{"compound": "Ga4InAsP4", "space_group": "R3m", "method": "PBEsol", "bulk modulus [GPa]": 77}